A (10-10)-oriented surface of wurtzite InP (3.6 Å thick film) was studied in PET-OMAD-S (machine-learned potential), where its surface energy equals 0.5 J/m2. As measured, InP (F-43m) has a surface energy of 0.86 J/m² (single crystal, (110) face, indentation bend fracture).

Within SCAN, the (11-20) surface of Sc3AlN4 (R-3m) (6.2 Å film) (remark: doubtful: it includes the strain energy of another functional's geometry) is found to have a surface energy of 2.7 J/m2.

A (11-20)-oriented surface of Al6LuTh (P-6m2) (9.4 Å thick film) was studied in DFT-PBEsol, where its surface energy equals 1.5 J/m2.

Within LDA (VWN), a (001)-oriented surface of β-Sn (I4_1/amd) (11.1 Å thick film) (remark: doubtful: it includes the strain energy of another functional's geometry) is found to have a surface energy of 0.6 J/m2. As measured, Sn (I41/amd) has a mean surface energy of 0.68 J/m² (polycrystal).

A (100)-oriented surface of Ge2NiPd (Pmn2_1) (3.6 Å thick film) was studied in DFT-r2SCAN (remark: doubtful: it includes the strain energy of another functional's geometry), where its surface energy equals 1.2 J/m2.

Within DFT-PBE, the (0001) surface of D019 MgCd3 (P63/mmc) (5.0 Å film) (remark: doubtful: it includes the strain energy of another functional's geometry) is found to have a surface energy of 0.4 J/m2.

A (001)-oriented surface of B1 MgS (10.4 Å thick film) was studied in LDA (VWN) (remark: doubtful: it includes the strain energy of another functional's geometry), where its surface energy equals 0.6 J/m2.

The (100) surface of tetragonal WO3 (P4/ncc) (13.2 Å film) was studied in PET-OMat-S (machine-learned potential), where its surface energy equals 0.9 J/m2.

A (100)-oriented surface of NiSnTe4Tl2 (I-42m) (4.2 Å thick film) was studied in PET-OMat-S (machine-learned potential), where its surface energy equals 0.1 J/m2.

Within PET-OMat-S (machine-learned potential), a (101)-oriented surface of CoMo2 (I4/mcm) (9.2 Å thick film) is found to have a surface energy of 2.9 J/m2.

Within MACE-MPA-0 (machine-learned potential), the (001) surface of rock-salt CsCl (Fm-3m) (6.9 Å film) is found to have a surface energy of 0.1 J/m2.

A (010)-oriented surface of Ni3Te2 (P2_1/m) (7.6 Å thick film) was studied in DFT (LDA) (remark: doubtful: it includes the strain energy of another functional's geometry), where its surface energy equals 1.0 J/m2.

Within PET-OMat-S (machine-learned potential), a (001)-oriented surface of Co2Ir (C2/c) (6.3 Å thick film) is found to have a surface energy of 2.1 J/m2.

Within r2SCAN+D3(BJ)+SOC, a (110)-oriented surface of AsGa (16.3 Å thick film) (remark: doubtful: it includes the strain energy of another functional's geometry) is found to have a surface energy of 0.9 J/m2. As measured, it has a surface energy of 0.73 J/m² (single crystal, (110) face, indentation bend fracture).

A (11-20)-oriented surface of wurtzite AlSb (6.6 Å thick film) was studied in CHGNet 0.3.0 (machine-learned potential), where its surface energy equals 0.3 J/m2.

Within DFT-PBEsol, a (010)-oriented surface of Co2NiSi2V (P2_1/m) (5.3 Å thick film) is found to have a surface energy of 2.7 J/m2.